DFT results

## first intermediate in the aqueous cleavage of the Si-N bond of Si(NH2)2(OH)-NH2 (a cluster model of silicon nitride) by two HF, 3 further explicit waters, etchant at 1 mol/L, its parts already together, associative path; at this point: adduct
ωB97M-V/SMD//B3LYP-D4 results
Si-N Wiberg bond order (bond to the leaving group): 0.41
IAO partial charge of the central Si: 1.83 e
leaving-nitrogen IAO charge: -0.77 e
Wiberg bond order of the new Si–F bond: 0.50

## first transition state in water for Si-N bond scission in the SiN cluster model Si(OH)3-NHSi(NH2)3 by HF in combination with H3O⁺, 3 further explicit waters, etchant at 1 mol/L, its parts already together, associative path; at this point: Si-F forms
ωB97M-V/SMD//B3LYP-D4 results
Si-N Wiberg bond order (bond to the leaving group): 0.69
IAO partial charge of the central Si: 1.89 e
leaving-nitrogen IAO charge: -1.19 e
Si-F Wiberg bond order (forming bond): 0.19

## TS2 of aqueous Si-N scission by H2PO4⁻ (silicon nitride modeled as the cluster Si(OH)3-NHSi(OH)3), 3 further explicit waters, etchant at 1 mol/L, associative path; at this point: Si-N breaks
ωB97M-V/SMD//B3LYP-D4 results
Si-N Wiberg bond order (bond to the leaving group): 0.15
IAO partial charge of the central Si: 1.90 e
leaving-nitrogen IAO charge: -1.02 e

## TS2 of aqueous Si-N scission by OH⁻ (silicon nitride modeled as the cluster Si(OH)3-NH2), 6 further explicit waters, etchant at 1 mol/L, associative path; at this point: Si-N breaks
ωB97M-V/SMD//B3LYP-D4 results
Si-N Wiberg bond order (bond to the leaving group): 0.18
IAO partial charge of the central Si: 1.84 e
leaving-nitrogen IAO charge: -0.80 e

## fifth transition state in the aqueous cleavage of the Si-N bond of Si(NH2)2(OH)-NHSiH3 (a cluster model of silicon nitride) by acid hydrolysis with H3O⁺, 4 further explicit waters, etchant at 1 mol/L, associative path; at this point: 3 H transfers
ωB97M-V/SMD//B3LYP-D4 results
Si-N Wiberg bond order (bond to the leaving group): 0.59
IAO partial charge of the central Si: 1.76 e
leaving-nitrogen IAO charge: -1.11 e

## the intermediate in the aqueous cleavage of the Si-N bond of Si(NH2)3-NH2 (a cluster model of silicon nitride) by acid hydrolysis with H3O⁺, no further explicit waters, etchant at 1 mol/L, associative path; at this point: adduct
ωB97M-V/SMD//B3LYP-D4 results
Si-N Wiberg bond order (bond to the leaving group): 0.44
IAO partial charge of the central Si: 1.74 e
leaving-nitrogen IAO charge: -0.76 e
Wiberg bond order of the new Si–O bond: 0.68

## fourth transition state in the aqueous cleavage of the Si-N bond of Si(NHSiH3)F2-NHSiH3 (a cluster model of silicon nitride) by HF2⁻, 3 further explicit waters, etchant at 1 mol/L, associative path; at this point: Si-N breaks and H transfer
ωB97M-V/SMD//B3LYP-D4 results
Si-N Wiberg bond order (bond to the leaving group): 0.12
IAO partial charge of the central Si: 1.94 e
leaving-nitrogen IAO charge: -0.99 e

## third intermediate in the aqueous cleavage of the Si-N bond of Si(NH2)2-NH in the ring Si(NH2)2NH(SiH2NH)3 (a cluster model of silicon nitride) by F⁻, 3 further explicit waters, etchant at 1 mol/L, associative path; at this point: adduct
ωB97M-V/SMD//B3LYP-D4 results
Si-N Wiberg bond order (bond to the leaving group): 0.38
IAO partial charge of the central Si: 1.75 e
leaving-nitrogen IAO charge: -0.97 e
Wiberg bond order of the new Si–F bond: 0.47

## TS2 of Si-N scission by HF(aq) (silicon nitride modeled as the cluster SiF3-N(SiH3)2), 2 further explicit waters, etchant at 1 mol/L, associative path; at this point: 2 H transfers
ωB97M-V/SMD//B3LYP-D4 results
Si-N Wiberg bond order (bond to the leaving group): 0.61
IAO partial charge of the central Si: 2.02 e
leaving-nitrogen IAO charge: -1.23 e

## TS1 for NH3-assisted Si–N hydrolysis of Si(NH2)(OH)2-NH2 (Si3N4 cluster model) in water, 3 further explicit waters, etchant at 1 mol/L, associative path; at this point: Si-O forms and H transfer
ωB97M-V/SMD//B3LYP-D4 results
Si-N Wiberg bond order (bond to the leaving group): 0.47
IAO partial charge of the central Si: 1.79 e
leaving-nitrogen IAO charge: -0.77 e
Si-O Wiberg bond order (forming bond): 0.21

## the intermediate in the aqueous cleavage of the Si-N bond of SiF3-N(SiH3)2 (a cluster model of silicon nitride) by OH⁻, 2 further explicit waters, etchant at 1 mol/L, associative path; at this point: adduct
ωB97M-V/SMD//B3LYP-D4 results
Si-N Wiberg bond order (bond to the leaving group): 0.70
IAO partial charge of the central Si: 1.94 e
leaving-nitrogen IAO charge: -1.33 e
Wiberg bond order of the new Si–O bond: 0.75